DFT results

Crystal & Space group & Case & Method & Remark & Result \\
\hline
monoclinic HfZrO$_{4}$ & Pc, No. 7 & $\mathrm{Pt_{Hf}}$ center, total magnetic moment 0 μB for q = -2 and 1 μB for q = -3, metastable configuration at q = -2 & r2SCAN meta-GGA & it has rearranged away from the named sites; one charge is never the lowest (negative U); the carrier changes its orbital on the way; such barriers missed their lab check, and real ones can be far lower & ΔE$_{b}$ for e⁻ capture (Marcus), initial charge state -2 0.02 eV \\
L12 Al3Zr(111) with 7.8 O atoms per nm², deposited at random and annealed & - & ensemble average over 2 supercells, each 116 Å² in surface area & r2SCAN + Boltzmann transport & this method missed its lab check on pure metals; a wider cell would probably scatter more & drift-momentum loss fraction 1 − p on electron scattering (specular = 0) 0.622; (ρ − ρ$_{bulk}$)·d per surface of a thick film 10.92 μΩ cm nm \\
gaseous NiCl2(PH3) & - & name: dichloro(phosphine)nickel & ωB97M-V//ωB97X-D3(BJ) & - & nickel 3d content of the orbital containing the added electron in the relaxed negative ion 90 %; chlorine 3p content of the orbital containing the added electron in the relaxed negative ion 9 %; r.m.s. radius of the attached electron's orbital in the geometry-optimised anion 1.1 angstrom \\
Ag(100) slab, initially bare, with Cl surface coverage of 12.0 atoms per square nanometre & - & surface area of 1.33 nm² per cell & r2SCAN+rVV10 & a rebuilt layer, which a real surface needn't reach; from a provisional projection & ICOHP_avg,before of retained Ag–Ag back bonds for surface Ag that ends up bonded to 1 added Cl -0.60 eV; final-state average ICOHP of the unbroken back bonds to Ag of surface Ag atoms having 1 added Cl neighbors -0.60 eV \\
isolated neutral I–Lu diatomic system & - & lowest unrestricted SCF solution located & scalar-relativistic MP2 & unlike r2SCAN's & net unpaired electron count at an internuclear distance of 0.4 Å 2; net unpaired electron count at an internuclear distance of 1 Å 0.00; net unpaired electron count at an internuclear distance of 1.2 Å 2; net unpaired electron count at an internuclear distance of 1.3 Å 2; net unpaired electron count at an internuclear distance of 1.6 Å 0.00 \\
cubic MgO & Fm$\bar{3}$m, No. 225 & $\mathrm{B_{i}}$ center, under the most favourable growth conditions for the dopant, Δμ_B = -0.05 eV relative to the elemental phase & r2SCAN with HSE06 band edges & a lower state may be missing; an unsure finite-size correction; not checked against measurements & formation energy at the VBM for charge state +3 -5.51 eV; defect formation enthalpy with the Fermi energy at midgap 4.30 eV \\
amorphous In-Zn oxide (In:Zn = 5:1) & - & Zn atom (bonded to 5 O; 2.40 Å from the defect) at an O vacancy holding two H (charge +2; as one H on metal and a hydroxyl; the missing O was bonded to 4 In and 1 Zn; nearest metals Zn at 2.0 Å, In at 2.3 Å, In at 2.6 Å, In at 2.7 Å and In at 2.8 Å) & r2SCAN meta-GGA & not checked against measurements; a learned potential made the glass; without the cell's charged background, about 0.2 eV higher per unit of positive charge; with the core hole its sign may differ & initial-state Zn 1s core-level binding energy shift relative to the Zn average in the defect-free film -0.15 eV; defect-induced initial-state shift in the Zn 1s binding energy of the same atom -0.04 eV \\
gaseous TaF3(OH)⁺ & - & singlet, cation of: trifluoro(hydroxo)tantalum & ωB97X-D3(BJ) & - & ZPE 0.544 eV; lowest harmonic vibrational wavenumber 184 cm⁻¹; highest harmonic frequency ω$_{max}$ 3836 cm⁻¹ \\